crystal, symmetry, functional, magnetic polarization J (spin only) [T]
Fe2Co3Ni4, "C2/m, No. 12", r²SCAN+SOC, 1.65
AlV2Te4, "Fd-3m, No. 227", r²SCAN+SOC, 0.31
NbFe4Ir, "F-43m, No. 216", r²SCAN+SOC, 1.51
HfMnCu4, "F-43m, No. 216", r²SCAN+SOC, 0.58